According to r²SCAN, the V_S× defect in B1 MgS (54-atom cell, Mg-rich) has a defect formation energy of 1.5 eV.

At the PBE level, the V_Ti× defect in TiWC [P3m1] (27-atom cell, from the pure elements) shows a defect formation energy of 5.0 eV.

According to SevenNet-l3i5 (machine-learned potential), the V_Zn× defect in Na2ZnS2 [Ibam] (30-atom cell, from the pure elements) has a defect formation energy of 2.3 eV.

According to MACE-MPA-0+D3(BJ) (machine-learned potential), the V_Ga× defect (site 2 of 2) in ε-GaSe (32-atom cell, Se-rich) has a defect formation energy of 1.3 eV.

According to PBE, the V_Li× defect (site 1 of 2) in 9R Li (48-atom cell, from the pure elements) (remark: doubtful: it includes the strain energy of another functional's geometry) has a defect formation energy of 0.7 eV.

According to PET-OMat-S (machine-learned potential), the Ti_i× defect in Ti8C5 [R-3m] (26-atom cell, C-rich) has a defect formation energy of 6.1 eV.

At the PBEsol level, the V_O× defect in SrCaCu2O4 [P4/mmm] (32-atom cell, from the pure elements) shows a defect formation energy of 2.4 eV.

At the r²SCAN level, the V_Ti× defect in a sheet of TiS3 (32-atom cell, S-rich) shows a defect formation energy of 2.6 eV.

According to PET-OMat-S (machine-learned potential), the Mg_Si× defect in Mg2SnSiN4 [I-4] (40-atom cell, from the pure elements) has a defect formation energy of 5.4 eV.

At the LDA level, a neutral Cd vacancy (next to 4 Se) in Cd2SeS [P-4m2] (24-atom cell, from the pure elements) (remark: doubtful: it includes the strain energy of another functional's geometry) shows a defect formation energy of 3.4 eV.

At the PBE level, the V_Mo× defect in WMoN2 [Pmm2] (32-atom cell, from the pure elements) shows a defect formation energy of -1.5 eV.

According to r²SCAN, the V_O× defect (site 7 of 8) in Ge2SnSiO8 [P1] (36-atom cell, from the pure elements) has a defect formation energy of 3.6 eV.

According to r2SCAN+rVV10, a neutral Mo-on-Nb antisite (site 1 of 2) in Nb2MoReS8 [Pmm2] (24-atom cell, from the pure elements) (remark: doubtful: it includes the strain energy of another functional's geometry) has a defect formation energy of 0.6 eV.

At the r²SCAN level, the Nb_Mo× defect in NbMoS2Se2 [P-6m2] (24-atom cell, from the pure elements) (remark: doubtful: it includes the strain energy of another functional's geometry) shows a defect formation energy of -0.5 eV.

According to PBE+D3(BJ), the V_C× defect (site 2 of 4) in SnSi3C4 [P3m1] (32-atom cell, from the pure elements) (remark: doubtful: it includes the strain energy of another functional's geometry) has a defect formation energy of 0.0 eV.

At the PBE level, the V_O× defect (3-fold site) in Ag2O3 [Fdd2] (30-atom cell, Ag-rich) shows a defect formation energy of 1.1 eV.